Computed values

GFN1-xTB (tight binding) predicts that trigonal GaInPAs (P3m1) (+1.6% (10-10) biaxial strain, out-of-plane dimension fixed) (remark: without LO-TO splitting) has a highest-frequency Γ mode without LO–TO splitting of 357 cm^-1.

DFT (r2SCAN) gives orthorhombic SnMgAsP (I212121) (remark: without LO-TO splitting) a highest-frequency Γ mode without LO–TO splitting of 338 cm^-1.